Computed values

Sc4Rh2NiGa (space group R-3m) was studied in r2SCAN, where its V/N equals 17 A^3/atom. Within SevenNet-0 (machine-learned potential), MgCoNi2N (space group P4/mmm) is found to have a V/N of 11 A^3/atom.